interstitial B at the Σ5 (310)[001] symmetric tilt grain boundary in bcc Mo, one B atom per 0.31 nm² of boundary, pulled along its normal at 0 K with the lateral lattice held, 52-site bicrystal 5.2 Å across at its narrowest with boundaries 13 Å apart, strain counted from the clean bicrystal's length, tension positive
functional: DFT (PBEsol)
remark: not fully relaxed
σ_n at ε = 16.5%: 22.6 GPa
σ_n at ε = 18%: 21.8 GPa

Σ3 (111)[1-10] symmetric tilt grain boundary in fcc Cu, pulled along its normal at 0 K with the lateral lattice held, 12-site bicrystal 2.5 Å across at its narrowest with boundaries 12 Å apart, 450 eV cutoff, strain counted from the clean bicrystal's length, tension positive
functional: DFT (PBEsol)
σ_n at ε = 0%: -1.2 GPa
σ_n at ε = 3%: 7.3 GPa
σ_n at ε = 6%: 13.6 GPa
σ_n at ε = 9%: 18.1 GPa
σ_n at ε = 12%: 21.3 GPa
σ_n at ε = 15%: 23.7 GPa